{"compound": "monoclinic UK2Rb3S6", "space_group": "C2/m", "method": "r²SCAN+rVV10", "computed band gap [eV]": 0.00}
{"compound": "orthorhombic RhAgO3", "space_group": "Pmma", "method": "HSE06", "computed band gap [eV]": 0.00}
{"compound": "hexagonal LaRbO2", "space_group": "P6_3/mmc", "method": "HSE06", "computed band gap [eV]": 4.96}
{"compound": "Y4SiTe3", "space_group": "P2/c", "method": "HSE06", "computed band gap [eV]": 0.00}
{"compound": "triclinic C14H18Cl2N2Pd", "space_group": "P-1", "method": "HSE06", "computed band gap [eV]": 4.11}
{"compound": "rhombohedral CuCsH2", "space_group": "R-3m", "method": "HSE06", "computed band gap [eV]": 1.25}
{"compound": "monoclinic ZrCrSe4", "space_group": "P2/m", "method": "HSE06", "computed band gap [eV]": 0.00}
{"compound": "LiGdS2", "space_group": "I41/amd", "method": "HSE06", "computed band gap [eV]": 2.94}
{"compound": "tetragonal Ir5CrV4", "space_group": "P4/mmm", "method": "r²SCAN", "computed band gap [eV]": 0.00}
{"compound": "CaPmReN4", "space_group": "P21/m", "method": "HSE06", "remark": "4f levels left out", "computed band gap [eV]": 3.05}
{"compound": "monoclinic Sn2GeS4", "space_group": "Cm", "method": "HSE06", "computed band gap [eV]": 0.90}
{"compound": "monoclinic Tl3Li2NaBr6", "space_group": "C2/m", "method": "r²SCAN+rVV10", "computed band gap [eV]": 2.56}
{"compound": "orthorhombic AlMnTlF6", "space_group": "Imma", "method": "HSE06", "computed band gap [eV]": 4.67}
{"compound": "cubic V2Tm2O7", "space_group": "Fd-3m", "method": "HSE06", "remark": "4f levels left out", "computed band gap [eV]": 2.09}
{"compound": "hexagonal PbSeHI", "space_group": "P6_3mc", "method": "HSE06", "computed band gap [eV]": 2.37}
{"compound": "trigonal Ti3PO2", "space_group": "P-3m1", "method": "HSE06", "computed band gap [eV]": 0.00}
{"compound": "orthorhombic TiScLiO4", "space_group": "Imma", "method": "HSE06", "computed band gap [eV]": 4.17}
{"compound": "Ca2InIrO6", "space_group": "P21/c", "method": "r²SCAN", "computed band gap [eV]": 0.21}
{"compound": "hexagonal Rh2Mg3Sc3", "space_group": "P-62m", "method": "r²SCAN", "computed band gap [eV]": 0.00}
{"compound": "LaPtGa2Al", "space_group": "Imm2", "method": "r²SCAN", "computed band gap [eV]": 0.00}
{"compound": "NaCdBi", "space_group": "P63mc", "method": "HSE06", "computed band gap [eV]": 0.00}
{"compound": "monoclinic Tl2Rb2Te3", "space_group": "C2/m", "method": "HSE06", "computed band gap [eV]": 0.16}
{"compound": "trigonal CrLiK2Cl6", "space_group": "P-3m1", "method": "r²SCAN+U+rVV10", "computed band gap [eV]": 3.02}
{"compound": "monoclinic MnZnTb2O6", "space_group": "P2_1/c", "method": "r²SCAN+U", "remark": "4f levels left out", "computed band gap [eV]": 2.43}
{"compound": "monoclinic UAlBaO5", "space_group": "C2/c", "method": "HSE06", "computed band gap [eV]": 3.97}
{"compound": "tetragonal BeCN2", "space_group": "I-42d", "method": "HSE06", "computed band gap [eV]": 5.80}
{"compound": "cubic MgSrRb2H6", "space_group": "Fm-3m", "method": "HSE06", "computed band gap [eV]": 3.95}
{"compound": "rhombohedral PbK2GeBr6", "space_group": "R3", "method": "r²SCAN+rVV10", "computed band gap [eV]": 2.03}
{"compound": "Rb3Al2P3", "space_group": "P21/m", "method": "r²SCAN+rVV10", "computed band gap [eV]": 1.94}
{"compound": "orthorhombic VAgCaO4", "space_group": "Pnma", "method": "HSE06", "computed band gap [eV]": 3.74}
{"compound": "rhombohedral In2PbBaBr6", "space_group": "R3", "method": "HSE06", "computed band gap [eV]": 2.81}
{"compound": "orthorhombic InAu6Ca5", "space_group": "Immm", "method": "r²SCAN", "computed band gap [eV]": 0.00}